First-principles data

* Tm2Ni3Si5 (space group Ibam): r2SCAN interband contribution to ε_2 at 3 eV 16, interband contribution to ε_2 at 5 eV 11
* Zr2PdAu (space group Pmc21): r2SCAN total spin mag. moment incl. SO coupling 0.28 μB per formula unit
* La2MgRh4Ga3 (space group P-4m2): r2SCAN average interband contribution to Im(ε) in the 800–2500 nm range 39
* Ra2AcBiO6 (space group R-3): r2SCAN electron density-of-states effective mass 0.63 mₑ, effective conduction band density of states (300 K) 1.3e+19 cm^-3, splitting between the lowest and second-lowest conduction bands 2.96 eV, hole mass 1.4 mₑ, hole DOS mass m_dh 8.1 mₑ, effective density of states in the valence band at room temperature 5.8e+20 cm^-3
* rock-salt GdAs: r2SCAN+rVV10 interband contribution to ε_2 at 3 eV 8.5, interband contribution to ε_2 at 5 eV 9.4
* Rb6OsF12 (space group R-3): r2SCAN saturation magnetization 0.10 T
* La3Cd2As6 (space group C2/m): r2SCAN average net Bader charge per La atom 1.63 e, average net Bader charge per Cd atom 0.42 e, average net Bader charge per As atom -0.96 e
* Hf2CuP (space group P21/m): r2SCAN absorption cross section per unit volume of a small sphere in water from 400 to 700 nm 14 μm²/μm³, absorption cross section per unit volume of a small sphere in water from 700 to 1350 nm 7.7 μm²/μm³
* NaCu3F7 (space group C2/c): r2SCAN+U formation energy -2.1 eV atom⁻¹
* CaV2O5 (space group Pmmn): r2SCAN+U shifted to the HSE06 gap index of refraction along a at a wavelength of 589 nm 1.96, refractive index n along [010] at λ = 589 nm 2.03, real part of the refractive index for E ∥ c at 589 nm 2.13
* ordered PbTe0.8S0.2 (space group R-3m): r2SCAN + spin-orbit coupling electronic band gap at the r2SCAN+SOC level 0.07 eV
* BaYIn (space group P4/nmm): r2SCAN solar-weighted absorptance of an optically thick sample 53 %, VLT (10 nm film) 29 %, bandwidth of hyperbolic dispersion 0.00 eV, average interband contribution to Im(ε) in the 800–2500 nm range 19